DFT results

| formula | symmetry | theory | abs(C$_{Q}$) for Co [MHz] | position of the highest-frequency peak in the cobalt NQR spectrum [MHz] |
|---|---|---|---|---|
| BaEr2CoO5 | Pnma | r2SCAN+U | 101 | 21.0 |